| Crystal | Space group | System | Theory | DOS within ~0.4 eV of EF [states/eV per atom] |
|---|---|---|---|---|
| LaIrRhSnP | P4/nmm | - | OFR2 | 0.470 |
| PdAu7Ag4 | P-1 | neutral Ag_Au (site 4 of 4), simulation box of 24 atoms | WC | 0.272 |